DFT results

| Formula | System | Method | Remark | Work function [eV] |
|---|---|---|---|---|
| MgSiS3 | sheet, two layers, parallel, S over S | rev-vdW-DF2 | doubtful | 5.16 |
| HfSeTe | atomically thin sheet, bilayer, parallel stacking, Te over Hf | PBE+D3(BJ) | doubtful | 4.85 |
| CrSe₂ (chromium diselenide) | atomically thin sheet, double layer, interlayer rotation 180°, Se–Se eclipsed across the interface | DFT-LDA | - | 5.76 |
| NbS₂ (niobium disulphide) | atomically thin sheet | PBE+D3(BJ) | - | 6.05 |
| TaS₂ (tantalum(IV) sulfide) | atomically thin sheet, double layer, interlayer rotation 180°, S–S eclipsed across the interface | DFT-LDA | - | 6.10 |
| GeBiSbS4 | sheet, two layers, parallel, S over Ge | rev-vdW-DF2 | doubtful | 6.27 |
| SbGaSe₂Te | atomically thin sheet, double layer, interlayer rotation 180°, Se–Se eclipsed across the interface | PBEsol+D3 | doubtful | 4.10 |
| C (carbon) | atomically thin sheet, bilayer, parallel stacking, C above a hollow site | DFT-LDA | doubtful | 4.51 |
| In₂Te₃ (diindium tritelluride) | atomically thin sheet, parallel-stacked bilayer, Te on top of Te | PBE+D3(BJ) | - | 5.30 |
| HfSTe | sheet, two layers, parallel, Te over Hf | PBE+D3(BJ) | doubtful | 4.80 |
| IrO2 | sheet, two layers, parallel, O over O | r²SCAN+rVV10 | - | 6.73 |
| InBiPBr | atomically thin sheet, bilayer, 180° twist, Bi on top of P | HSE | doubtful: this k-mesh is coarse for a metal | 5.33 |
| VAsBr | sheet, two layers, parallel, As over a hollow | DFT-LDA | doubtful | 4.42 |
| VSSe | atomically thin sheet, bilayer, 180° twist, Se on top of V | DFT-LDA | doubtful | 5.74 |
| Al2GeI2 | sheet, two layers, turned 180°, I over I | DFT-LDA | - | 4.80 |
| MoSTe | atomically thin sheet, bilayer, parallel stacking, S above a hollow site | PBE+D3(BJ) | doubtful | 3.29 |